{"formula": "amorphous SiO2 with a surface OH density of 4.1 nm⁻²", "case": "band of the O-H stretch of OH bonded to Si (2 modes per cell) at the reacting site before the step O-H* + SiMe3(OEt) → O-SiMe2(OEt)* + CH4, slab model with a cell area of 1.5 nm²", "xc": "DFT-PBEsol", "remark": "not checked against measurements; one small patch, and a learned potential made the glass; rough, from few k-points", "infrared intensity (per cell, summed over both in-plane directions) [km/mol]": 160}